Calculated properties

With rev-vdW-DF2, we obtain for the band of the antisymmetric Hf-O stretch of O bonded to three Hf (mixed with the antisymmetric Hf-O stretch of O bonded to two Hf; skeletal bend at Hf bonded to seven O; one mode per cell) at the reacting site after the step HfCl3* → HfCl2* + Cl* (earlier: HfCl4 dissociates at its bond to Cl) on bare (1̄11) surface of monoclinic HfO₂ (supercell cross-section 1.3 nm²) (remark: the product may have lower forms) a mean length of the stretching bonds of 2.054 Å.

Calculations on interstitial H in non-crystalline In-Ga oxide of metal ratio In:Ga = 1:5 (180-atom supercell, sample 3) with HSE06 + transition-state theory with r²SCAN prefactors (remark: a learned potential made the glass; the activation energy is too high, to judge by measurements) yield a log10 of the defect's diffusivity in cm²/s (charge +1, at 100 °C) of -21.9 and a log10 of the defect's diffusivity in cm²/s (charge +1, at 200 °C) of -17.5.

With optB88-vdW//rev-vdW-DF2, we obtain for the bond scission of adsorbed Al(CH₃)₂Cl that gives Al(CH₃)₂* and Cl* on cobalt (0001) (remark: the same calculation in rev-vdW-DF2 missed its lab check; it probably has a faster way to split; only an estimate, as no saddle converged; a reactant or product has no intact minimum; further bonds break past the saddle) an energy of the transition state relative to the gas-phase reactant of -0.18 eV.

With DD-r²SCAN + one-dimensional multiphonon theory with HSE06 coupling, we obtain for Y on the Si site in 4H-SiC (space group P6₃mc) (at the k site of Si, total magnetic moment 1 μ_B for q = 0 and 0 μ_B for q = -1) (remark: from an extrapolated curve; other routes probably dominate; such values missed their lab check badly, and real capture can be far faster) a direct multiphonon capture cross-section at 300 K (hole capture at charge -1) of 2.2e-15 cm².

Calculations on Rh on the Hf site in ordered Hf₀.₅Zr₀.₅O₂ (space group Pc) (overall spin moment 0 μB when the defect charge is -1, 1 μB when it is -2) with HSE (remark: such values missed their lab check) yield a relaxation energy (charge -1, from the geometry of charge -2) of 1.41 eV, a Huang Rhys factor (charge -1, from the geometry of charge -2) of 34, an effective phonon energy (charge -1, along the -1/-2 configuration coordinate) of 37 meV, a relaxation energy (charge -2, from the geometry of charge -1) of 1.50 eV, a Huang Rhys factor (charge -2, from the geometry of charge -1) of 43 and an effective phonon energy (charge -2, along the -1/-2 configuration coordinate) of 31 meV.

With r²SCAN, we obtain for a Si dangling bond (backed by two Si and one Ge, a centre of the Pb family) with As in place of the Si near the interface of SiO₂/Si₀.₇₅Ge₀.₂₅(001) interface with the Si₀.₇₅Ge₀.₂₅ strained to Si (distance from interface 1 into the Si₀.₇₅Ge₀.₂₅: 0.9 Å) (remark: one site in one model; shallow levels aren't counted) a stable charge across the gap of Si0.75Ge0.25 of 0.00 e.

Calculations on cleavage on the (10-10) plane of BeO (space group P63mc) (wurtzite structure, cut between atomic planes 1.56 Å apart, with Be and O outermost on both sides) with r²SCAN yield a rigid separation energy (at a rigid opening of 0.15 Å) of 0.241 J/m², a rigid separation energy (at a rigid opening of 0.3 Å) of 0.763 J/m², a rigid separation energy (at a rigid opening of 0.4 Å) of 1.167 J/m², a rigid separation energy (at a rigid opening of 0.45 Å) of 1.371 J/m², a rigid separation energy (at a rigid opening of 0.6 Å) of 1.963 J/m² and a rigid separation energy (at a rigid opening of 0.8 Å) of 2.651 J/m².

Calculations on fluorine at a coherent Σ3 (111)[11̄0] twin boundary in face-centered cubic iridium (substitutional at Ir site, 5.21 solute atoms/nm²) with r²SCAN yield a shortest F-Ir distance of 2.50 Å, a Bader charge of the F solute of -0.68 e and an expansion normal to the boundary, relative to the clean one of -0.07 Å.